Simulation summary

MoTa7 in P2/m, W atom occupying a Ta lattice site (site 2 of 4), substitution level 1/28 by rev-vdW-DF2 → density of states within about 0.4 eV of the Fermi level 1.192 states/eV per atom
TiRb2Br4I2 in C2/m by MS0 (remark: doubtful: it includes the strain energy of another functional's geometry) → energy of formation -1.6 eV per atom
HfTa2Mn3, (110) film, about 9 Å thick, with Co for the outermost Mn by DFT-PBEsol → density of states within about 0.2 eV of the Fermi level 0.597 states/eV per atom
(1 0 0) Ni6Fe surface in I4/mmm, 3.7 Å slab by DFT-r2SCAN → density of states within about 0.2 eV of the Fermi level 0.930 states/eV per atom, spin polarisation near the Fermi level -69.99 %, largest spin moment on one atom 3.149 μB